According to r²SCAN+rVV10, FeSe (iron selenide) in P2/c, #13 has a net magnetization of 0.00 μB/atom. At the r²SCAN+U level, Na<sub>4</sub>Co<sub>7</sub>P<sub>6</sub>O<sub>24</sub> in Cm, #8 shows a net magnetization of 0.00 μB/atom. According to r²SCAN, La2Mg2Ni15 in R-3m has a net magnetization of 0.28 μB/atom. According to r²SCAN, CuIrSr in Imma, #74 has a net magnetization of 0.11 μB/atom. According to r²SCAN+U, PdFe<sub>2</sub>Ba<sub>3</sub>O<sub>9</sub> in P-3m1, #164 has a net magnetization of 0.00 μB/atom. At the r²SCAN+U level, KFe(HSO4)(SO4)·2H2O in P1 shows a net magnetization of 0.21 μB/atom. According to r²SCAN+rVV10, IrAg<sub>6</sub>Br<sub>12</sub> in R-3, #148 has a net magnetization of 0.00 μB/atom. At the r²SCAN level, CoFe<sub>3</sub>V<sub>12</sub> in Pmmm, #47 shows a net magnetization of 0.00 μB/atom. At the r²SCAN+rVV10 level, TiZr<sub>4</sub>Te<sub>8</sub> in R-3m, #166 shows a net magnetization of 0.00 μB/atom. According to r²SCAN, Ir<sub>3</sub>Rh<sub>12</sub>Fe in P4/mmm, #123 has a net magnetization of 0.00 μB/atom. According to r²SCAN, InTi<sub>2</sub>Sc in Cmcm, #63 has a net magnetization of 0.94 μB/atom. At the r²SCAN level, HfMnSrN<sub>3</sub> in P2<sub>1</sub>/m, #11 shows a net magnetization of 0.00 μB/atom.